Simulation summary

- hexagonal Fe2Mn7 [P-62m]: DFT (r2SCAN) crystal density 8.851 g/cm³, average distance from each atom to its closest neighbor 2.349 angstrom, cell parameter a 6.654 angstrom, cell length c 2.428 angstrom, average distance from the Mn site to the atoms in its nearest-neighbour shell 2.463 angstrom
- trigonal GeHf4S7Se3 [P3m1]: r2SCAN+rVV10 crystal density 6.111 g/cm³, average distance from each atom to its closest neighbor 2.544 angstrom, cell parameter a 3.626 angstrom, cell length c 29.79 angstrom, mean Hf-site bond distance (CN = 6) 2.563 angstrom
- monoclinic Ir5Ni [Pm], at 4 GPa: DFT-PBEsol crystal density 20.96 g/cm³, average distance from each atom to its closest neighbor 2.628 angstrom
- tetragonal BMoO4 [I-4]: DFT (r2SCAN) crystal density 3.346 g/cm³, average distance from each atom to its closest neighbor 1.530 angstrom, cell parameter a 4.681 angstrom, cell length c 7.736 angstrom, mean Mo-site bond distance (CN = 4) 1.831 angstrom
- tetragonal HfNNb2 [P4/nmm]: DFT-PBEsol crystal density 10.65 g/cm³, average distance from each atom to its closest neighbor 2.311 angstrom, cell parameter a 3.244 angstrom, cell length c 11.21 angstrom, average distance from the Nb site to the atoms in its nearest-neighbour shell 2.730 angstrom
- tetragonal Be12V [I4/mmm]: DFT (r2SCAN) crystal density 2.449 g/cm³, average distance from each atom to its closest neighbor 2.147 angstrom, cell parameter a 7.220 angstrom, cell length c 4.138 angstrom, mean V-site bond distance (CN = 20) 2.635 angstrom [experiment: density 2.39 g/cm³ (298 K), a = 7.251, c = 4.186 Å (X-ray diffraction)]
- rhombohedral O6PdY2Zn [R-3]: DFT-PBEsol crystal density 6.400 g/cm³, average distance from each atom to its closest neighbor 2.038 angstrom, cell parameter a 5.563 angstrom, cell length c 12.94 angstrom, mean Y-site bond distance (CN = 3) 2.208 angstrom
- orthorhombic AgAu3Nb6 [Amm2]: DFT (r2SCAN) crystal density 11.80 g/cm³, average distance from each atom to its closest neighbor 2.831 angstrom, cell parameter a 4.792 angstrom, unit-cell parameter b 4.793 angstrom, cell length c 15.39 angstrom, mean Au-site bond distance (CN = 14) 3.037 angstrom
- tetragonal O4SbY [I41/amd]: DFT (r2SCAN) crystal density 5.172 g/cm³, average distance from each atom to its closest neighbor 1.946 angstrom, cell parameter a 7.227 angstrom, cell length c 6.753 angstrom, mean Sb-site bond distance (CN = 4) 1.878 angstrom
- trigonal HfO6Sn2 [P-31m]: DFT (r2SCAN) crystal density 7.835 g/cm³, average distance from each atom to its closest neighbor 2.074 angstrom, cell parameter a 5.257 angstrom, cell length c 4.534 angstrom, mean Hf-site bond distance (CN = 6) 2.103 angstrom
- Zr4WN5 [R-3m]: DFT (r2SCAN) crystal density 8.830 g/cm³, average distance from each atom to its closest neighbor 2.253 angstrom, cell parameter a 3.220 angstrom, cell length c 38.88 angstrom, mean W-site bond distance (CN = 6) 2.200 angstrom
- monoclinic Al2Te3 [C2/c]: DFT (r2SCAN) crystal density 5.205 g/cm³, average distance from each atom to its closest neighbor 2.725 angstrom, cell parameter a 7.006 angstrom, unit-cell parameter b 12.25 angstrom, cell length c 6.852 angstrom, ∠(a, c) of the conventional cell 108.6 degrees [experiment: Al2Te3 (phase not stated): density 4.54 g/cm³]
- monoclinic GeO3Sn [P21/c]: r2SCAN+rVV10 crystal density 4.596 g/cm³, average distance from each atom to its closest neighbor 1.837 angstrom, cell parameter a 6.822 angstrom, unit-cell parameter b 9.016 angstrom, cell length c 5.811 angstrom, ∠(a, c) of the conventional cell 104.6 degrees
- cubic BaO3Zr [Pm-3m], -1% biaxial strain in the (110) plane: DFT (r2SCAN) crystal density 6.259 g/cm³, average distance from each atom to its closest neighbor 2.261 angstrom, shortest Zr–X distance (X in the first shell) 2.082 angstrom, longest Zr bond length in the first coordination shell 2.099 angstrom, relative change in the (110) interplanar spacing 0.676 % [experiment: unstrained BaO3Zr (cubic, Pm-3m): density 6.26 g/cm³ (theoretical density)]
- tetragonal As2AuU [P4/nmm]: DFT-PBEsol crystal density 12.69 g/cm³, average distance from each atom to its closest neighbor 2.844 angstrom, cell parameter a 4.001 angstrom, cell length c 9.561 angstrom, mean Au-site bond distance (CN = 8) 2.829 angstrom
- Ca4CuO5 [I4/m]: DFT (r2SCAN) crystal density 3.885 g/cm³, average distance from each atom to its closest neighbor 2.237 angstrom, mean Cu-site bond distance (CN = 6) 2.268 angstrom
- orthorhombic ordered Sr2InZn3Sn1.5Ge2.5 [Fmm2]: DFT (r2SCAN) crystal density 6.073 g/cm³, average distance from each atom to its closest neighbor 2.778 angstrom, cell parameter a 9.163 angstrom, unit-cell parameter b 9.275 angstrom, cell length c 21.77 angstrom, average distance from the Zn site to the atoms in its nearest-neighbour shell 2.749 angstrom
- CePt [Pm-3m]: DFT-PBEsol crystal density 12.92 g/cm³, average distance from each atom to its closest neighbor 3.036 angstrom, cell parameter a 3.506 angstrom, minimum Pt–neighbor distance d_min 3.036 angstrom
- tetragonal CuHfIr2 [P4/mmm]: DFT (r2SCAN) crystal density 17.52 g/cm³, average distance from each atom to its closest neighbor 2.733 angstrom, cell parameter a 3.983 angstrom, cell length c 3.743 angstrom, mean Ir-site bond distance (CN = 12) 2.760 angstrom
- trigonal Mo2O8Zr [P-3m1], at 3 GPa: rev-vdW-DF2 crystal density 4.673 g/cm³, average distance from each atom to its closest neighbor 1.793 angstrom, shortest Mo–X distance (X in the first shell) 1.719 angstrom, longest Mo bond length in the first coordination shell 1.795 angstrom, dilatation ΔV/V -18.16 % [experiment: Mo2O8Zr (monoclinic, C2/c) at ambient pressure: density 4.771 g/cm³ (powder, X-ray density, X-ray diffraction)]
- tetragonal Ge3Nb4 [I4/mmm]: DFT (r2SCAN) crystal density 8.283 g/cm³, average distance from each atom to its closest neighbor 2.761 angstrom, cell parameter a 3.464 angstrom, cell length c 19.70 angstrom, average distance from the Ge site to the atoms in its nearest-neighbour shell 2.957 angstrom
- Ti6Al2P [P-62m]: DFT (r2SCAN) crystal density 4.237 g/cm³, average distance from each atom to its closest neighbor 2.613 angstrom, cell parameter a 7.133 angstrom, cell length c 3.310 angstrom, mean Al-site bond distance (CN = 9) 2.738 angstrom
- Ni3Sb [I4/mmm]: DFT-PBEsol crystal density 9.952 g/cm³, average distance from each atom to its closest neighbor 2.589 angstrom, cell parameter a 3.710 angstrom, cell length c 7.222 angstrom, mean Sb-site bond distance (CN = 12) 2.600 angstrom
- cubic CoIr3 [Pm-3m], -1.2% biaxial strain in the (001) plane: DFT (r2SCAN) crystal density 20.01 g/cm³, average distance from each atom to its closest neighbor 2.632 angstrom, shortest Ir–X distance (X in the first shell) 2.632 angstrom, longest Ir bond length in the first coordination shell 2.662 angstrom, relative change in the (001) interplanar spacing 1.051 %